one adsorbed Cu atom at a step along the close-packed direction of Cu(100) with an alternating Cu–Al edge; r²SCAN+rVV10 (remark: the added element's arrangement is assumed); minimum Cu distance at the step's foot: 2.38 Å; AIM atomic charge at the step's foot: 0.01 e; absolute Hirshfeld spin magnetic moment at the base of the step: 0.00 μB